Simulation summary

1. non-crystalline In–Ga–Zn oxide with [In]:[Ga]:[Zn] = 1:4:1, O atom (bonded to 1 In and 2 Ga; to 2 Ga and 1 Zn without the defect; 2.51 Å from the defect) at an O vacancy (charge +2; the missing O was bonded to 1 In and 2 Ga; nearest metals Ga at 2.1 Å, In at 2.1 Å, Ga at 2.6 Å, Ga at 3.0 Å and In at 3.5 Å): HSE06 on r²SCAN geometries (remark: such values missed their lab check; a learned potential made the glass) C_Q (e²qQ/h) of ¹⁷O -4.15 MHz